Relaxed structures from a DFT study of a regular Si-Si bond near the interface of SiO2 on Si(001) (model 3)

They can include metastable forms and reference structures, such as a clean host or a free molecule. Learned potentials proposed many of the starting structures, and made any amorphous part.

A reaction's end (ClH7O69Si133), relaxed in HSE06:
210
Lattice="10.8886 0 0 0 10.8886 0 0.5359 0.1607 30.0152" pbc="T T T"
O 2.841 8.207 0.169
O 8.334 2.728 0.27
Si 4.431 4.127 0.635
Si 1.687 7.116 0.617
Si 3.957 9.329 0.64
Si 1.31 1.298 0.713
Si 7.27 1.577 0.781
Si 7.486 7.396 0.795
Si 9.176 9.114 0.765
Si 9.446 3.794 0.859
Si 2.855 5.433 1.853
Si 2.851 0.048 1.974
Si 8.347 5.539 1.995
Si 0.124 8.223 1.982
Si 5.607 8.231 1.953
Si 5.699 2.788 2.06
Si 8.329 10.865 2.1
Si 0.075 2.636 2.173
Si 4.251 1.405 3.328
Si 1.52 4.109 3.317
Si 4.251 6.786 3.264
Si 7.003 4.183 3.406
Si 9.746 6.812 3.387
Si 1.486 9.588 3.352
Si 6.872 9.589 3.41
Si 9.659 1.292 3.514
Si 2.887 8.179 4.634
Si 2.887 2.765 4.686
Si 0.201 5.457 4.734
Si 5.586 5.497 4.72
Si 8.313 8.196 4.688
Si 5.565 0.068 4.76
Si 8.325 2.763 4.754
Si 0.177 10.881 4.804
Si 1.532 1.408 6.079
Si 6.95 1.419 6.101
Si 4.239 4.124 6.065
Si 9.714 4.104 6.087
Si 1.555 6.843 6.059
Si 6.961 6.85 6.071
Si 4.21 9.544 6.054
Si 9.668 9.535 6.092
Si 8.329 0.042 7.436
Si 5.598 2.782 7.433
Si 2.901 5.49 7.435
Si 8.332 5.474 7.41
Si 0.17 8.193 7.409
Si 5.596 8.214 7.424
Si 2.871 10.917 7.417
Si 0.174 2.752 7.45
Si 4.23 1.409 8.748
Si 9.694 6.847 8.748
Si 9.69 1.399 8.812
Si 1.537 4.123 8.785
Si 6.977 4.126 8.789
Si 4.26 6.848 8.81
Si 1.52 9.555 8.782
Si 6.957 9.578 8.783
Si 5.585 0.076 10.098
Si 2.913 2.768 10.134
Si 11.064 5.514 10.092
Si 8.316 8.179 10.107
Si 11.063 10.913 10.145
Si 8.32 2.769 10.167
Si 5.635 5.483 10.159
Si 2.893 8.222 10.161
Si 9.698 4.203 11.449
Si 9.667 9.535 11.449
Si 1.573 1.386 11.474
Si 6.886 1.424 11.501
Si 4.278 4.121 11.517
Si 1.538 6.819 11.495
Si 6.987 6.838 11.532
Si 4.278 9.613 11.489
Si 11.113 2.85 12.691
Si 8.232 10.867 12.739
Si 5.628 8.246 12.84
Si 11.015 8.16 12.803
Si 2.955 0.07 12.887
Si 2.954 5.502 12.867
Si 8.349 5.483 12.917
Si 5.59 2.796 12.962
Si 9.581 1.524 13.793
Si 1.548 9.499 14.068
Si 1.603 4.079 14.153
Si 4.287 6.933 14.239
Si 6.979 4.162 14.34
Si 9.718 6.843 14.286
Si 6.993 9.525 14.265
Si 4.273 1.409 14.381
Si 10.91 0.094 14.945
Si 8.403 2.641 15.479
Si 11.137 5.414 15.486
H 9.785 10.161 15.484
Si 2.789 8.193 15.588
Si 3.022 2.956 15.707
Si 5.756 5.743 15.664
Si 8.323 8.146 15.698
Si 5.667 10.867 15.67
O 0.747 1.084 15.998
Si 10.049 3.765 16.686
Si 4.178 4.602 16.846
Si 7.377 1.054 16.938
Si 1.718 6.525 16.935
Si 4.106 9.593 16.901
Si 0.706 2.138 17.216
O 2.275 2.573 17.163
Si 6.977 7.016 17.3
Si 9.34 9.45 17.314
O 2.978 5.586 17.422
Cl 0.526 9.684 17.461
O 8.473 10.828 17.521
H 3.273 10.579 17.647
H 9.518 4.228 17.965
O 4.983 3.898 18.076
O 6.768 1.908 18.189
O 0.839 6.956 18.243
Si 5.434 8.447 18.423
O 11.134 1.456 18.6
O 9.322 8.46 18.631
Si 6.235 3.275 18.872
O 7.469 4.311 19
Si 7.943 5.846 19.229
Si 10.452 7.37 19.154
O 9.566 6.022 19.296
O 5.998 9.737 19.293
O 4.777 7.439 19.552
Si 10.837 1.221 20.16
O 5.706 2.982 20.348
O 9.244 1.099 20.496
O 11.04 8.002 20.522
O 0.61 10.692 20.627
O 7.541 6.278 20.747
O 4.596 0.671 20.799
Si 5.614 10.31 20.767
O 0.546 2.5 20.907
O 3.151 2.828 21.082
Si 4.515 7.585 21.152
Si 4.623 2.223 21.257
O 2.984 7.164 21.439
Si 10.898 9.378 21.369
O 6.984 10.811 21.438
O 1.526 4.873 21.483
Si 8.551 0.174 21.642
O 4.863 9.115 21.562
O 9.321 9.641 21.642
Si 1.714 3.259 21.698
O 5.429 6.633 22.074
Si 6.922 6.053 22.221
Si 2.276 6.022 22.337
O 6.906 4.486 22.64
O 5.165 2.432 22.77
O 0.773 9.186 22.774
O 8.745 0.895 23.067
O 3.421 5.218 23.147
O 1.529 2.789 23.225
O 1.313 6.705 23.428
O 7.673 6.886 23.39
Si 6.147 3.417 23.599
H 1.974 3.256 23.936
Si 0.633 8.075 23.938
O 9.979 7.759 24.207
O 7.18 2.503 24.431
Si 8.096 1.174 24.509
O 5.281 4.269 24.668
Si 3.902 5.093 24.668
Si 8.573 7.19 24.698
O 7.207 10.77 24.952
O 4.09 6.547 25.327
O 1.306 8.618 25.283
O 2.716 4.228 25.36
O 9.322 1.454 25.523
O 8.775 5.802 25.52
O 7.94 8.323 25.678
O 5.437 8.823 25.756
H 2.826 10.567 25.824
Si 6.891 9.529 25.948
O 0.765 2.685 26.22
Si 4.54 7.643 26.428
Si 2.128 9.422 26.417
Si 10.152 2.231 26.661
Si 2.042 3.561 26.663
O 9.357 3.607 27.01
Si 8.995 5.19 27
O 3.221 8.367 27.027
O 3.154 2.617 27.35
O 5.337 4.144 27.432
O 6.944 10.164 27.445
O 5.386 6.824 27.552
O 1.107 9.969 27.55
O 1.658 4.764 27.655
O 10.215 6.022 27.699
O 5.404 1.444 27.756
O 7.624 5.399 27.821
O 10.331 1.168 27.877
Si 4.604 2.82 28.025
Si 6.043 5.449 28.106
Si 6.179 0.228 28.506
Si 0.596 5.537 28.586
Si 11.037 10.768 28.575
O 9.952 9.735 29.202
O 1.393 6.738 29.313
O 5.122 10.201 29.32
H 7.745 7.307 29.379
O 7.237 0.929 29.498
O 4.441 3.126 29.608
O 10.911 4.481 29.649
O 5.8 5.359 29.712
H 2.397 2.397 29.751
O 0.978 0.366 29.869
